formula	symmetry	method	result
orthorhombic AgInSn	Ima2, #46	DFT-r2SCAN	mean Bader basin volume (Ag) 19.9 Å³; mean Bader basin volume (In) 23.1 Å³; mean Bader basin volume (Sn) 25.9 Å³
tetragonal Zr5Si2As	I4/mcm, #140	DFT-r2SCAN	mean Bader charge (Zr) 1.07 e; mean Bader charge (Si) -1.75 e; mean Bader charge (As) -1.86 e
orthorhombic Ni4GaSi	Pmc21, #26	DFT-r2SCAN	states at the Fermi level 0.34 per eV per atom
monoclinic KSnVTe4	Pm, #6	r²SCAN+rVV10	field gradient Vzz (V) -6.45 ×10²¹ V/m²; field gradient's asymmetry (V) 0.80; quadrupole coupling size (V) 8.11 MHz; highest NQR line (V) 1.62 MHz